DFT results

Formula	Space group	Case	Functional	Result
B₁₂GeC₂	Cm	+2.4% uniaxial strain along [001], other dimensions held	DFT (PBEsol)	calculated smallest valence-to-conduction band gap at the same k-point 1.978 eV
HfSn₃Se₈	P-3m1	-3.6% biaxial strain in the (0001) plane	PBE+D3(BJ)	perpendicular strain ε⊥ along the (0001) normal 3.156 %
Ta₃Al₅	Pmmm	-	DFT (PBE)	mean density of states in a window of roughly ±0.2 eV centred on EF 0.500 states/eV per atom
GeSi₂N₄	P2₁/m	+1.5% biaxial strain in the (001) plane	PET-OMat-S (machine-learned potential)	atomic volume 11.5 Å^3/atom